First-principles data

PtAg3Cu4 (Pmm2, orthorhombic), (010)-plane biaxial strain: +0.75%
functional: EAM (force field)
mean atomic volume: 14.4 Å³ per atom

MnGeTe4 (C2/m, monoclinic)
functional: PBEsol
total magnetic moment per atom: 0.41 μB/atom